First-principles data

a single Ir adatom on Ir(111) with Zr in a quarter of its top layer; r²SCAN+rVV10 (remark: functionals disagree on its spin; the added element's arrangement is assumed); distance to the nearest Ir atom (at the easiest hop's saddle): 2.40 Å; height above the clean surface's outermost atom (at the easiest hop's saddle): 1.74 Å; Bader charge (at the easiest hop's saddle): -0.46 e; magnitude of its Hirshfeld spin moment (at the easiest hop's saddle): 0.74 μB